DFT results

Nb3Mo13 in Amm2, neutral C in an interstitial position (C_{i}), 32-atom cell, Mo-rich; MS-B86bl (remark: doubtful: it includes the strain energy of another functional's geometry); ΔEf 1.26 eV
ordered ZnS0.5Se0.5 in P1, neutral Zn antisite on the Se site (ZnSe) (site 2 of 3), 36-atom cell, from the pure elements; PBEsol+D3 (remark: doubtful: it includes the strain energy of another functional's geometry); ΔEf 5.26 eV
Sr3LaFe4O12 in Im-3m, neutral O vacancy, 40-atom cell, from the pure elements; BEEF-vdW (remark: doubtful: it includes the strain energy of another functional's geometry); ΔEf 2.41 eV
K2SrSnBr6 in R3, neutral Br vacancy (VBr) (site 1 of 2), 30-atom cell, from the pure elements; PBEsol; ΔEf 3.34 eV